At the HSE06 ΔSCF level, a Si atom (bonded to 4 Si at 2.33 to 2.35 Å; 3.1 Å from the defect's centre; 6.5 Å into the Si from the interface) at interstitial H (charge +1; 7.3 Å into the Si from the interface) in a stack of Si(001)–SiO₂ interface model 2 (remark: atoms' shifts narrowly missed their lab check; one small model of the interface; the frozen core made Si's shifts 12% too large in test molecules) shows a binding-energy shift of the Si 2p photoemission line from its mean position in the defect-free Si interior of 0.37 eV.